Relaxed structures from a DFT study of the reaction Ni(CH2CHCH2)(Cp)* → Ni(CH2CHCH2)* + (Cp)* on Ni-terminated δ-Ni2Si(100) (axes b < a < c) precovered with 3.8 Cl per nm²

They can include metastable forms and reference structures, such as a clean host or a free molecule. Learned potentials proposed many of the starting structures, and made any amorphous part.

A slab (Cl4Ni48Si24), relaxed in rev-vdW-DF2 with the first 32 atoms held:
76
Lattice="10.2355 0 0 -0.551 10.2207 0 0 0 22.5" pbc="T T F"
Ni 0.311 1.679 6
Ni 7.85 4.234 6
Ni 5.154 6.789 6
Ni 2.457 9.344 6
Ni 4.737 0.949 6.646
Ni 2.041 3.504 6.646
Ni 9.58 6.059 6.646
Ni 6.883 8.614 6.646
Si 9.008 0.055 6.872
Si 6.311 2.61 6.872
Si 3.615 5.165 6.872
Si 0.918 7.72 6.872
Si 2.542 1.332 7.232
Si -0.155 3.887 7.232
Si 7.384 6.443 7.232
Si 4.687 8.998 7.232
Ni 8.507 2.226 7.459
Ni 5.81 4.782 7.459
Ni 3.114 7.337 7.459
Ni 0.417 9.892 7.459
Ni 6.777 0.401 8.104
Ni 4.081 2.956 8.104
Ni 1.384 5.511 8.104
Ni 8.923 8.067 8.104
Ni 0.762 2.154 8.508
Ni 8.3 4.709 8.508
Ni 5.604 7.264 8.508
Ni 2.907 9.819 8.508
Ni 9.268 0.329 9.154
Ni 6.571 2.884 9.154
Ni 3.874 5.439 9.154
Ni 1.178 7.994 9.154
Si 2.296 3.762 9.304
Si 9.831 6.327 9.289
Si 4.998 1.22 9.38
Si 7.14 8.894 9.377
Si 8.726 2.449 9.803
Si 6.056 5.018 9.775
Si 3.354 7.599 9.757
Si 0.633 10.139 9.783
Ni 2.773 1.58 9.931
Ni 0.08 4.131 9.881
Ni 7.632 6.694 9.916
Ni 4.933 9.256 9.952
Ni 7.19 0.868 10.586
Ni 4.497 3.38 10.554
Ni 1.809 5.937 10.555
Ni 9.331 8.538 10.597
Ni 0.37 1.753 11.005
Ni 7.94 4.257 11.037
Ni 5.209 6.829 11.025
Ni 2.484 9.435 11.019
Ni 9.619 5.999 11.517
Ni 4.666 0.975 11.645
Ni 1.99 3.521 11.55
Ni 6.877 8.534 11.627
Si 3.615 5.178 11.936
Si 0.905 7.702 11.935
Si -0.166 3.851 12.249
Ni 5.827 4.743 12.188
Si 7.405 6.381 12.231
Ni 3.112 7.359 12.164
Si 2.52 1.375 12.31
Ni 8.458 2.132 12.305
Si 6.207 2.523 12.3
Si 4.667 9.018 12.278
Ni 0.343 9.869 12.284
Si 8.342 10.124 12.252
Ni 6.718 0.336 12.94
Ni 3.982 3.093 12.977
Ni 1.406 5.533 13.028
Ni 8.965 7.89 13.009
Cl 1.768 0.536 14.236
Cl 9.368 3.137 14.221
Cl 2.746 4.225 14.521
Cl -0.013 6.758 14.518
